We ran r2SCAN on Mg6SiO8 (space group Fm-3m) (remark: without LO-TO splitting) and found that its highest zone-center phonon is 664 cm-1.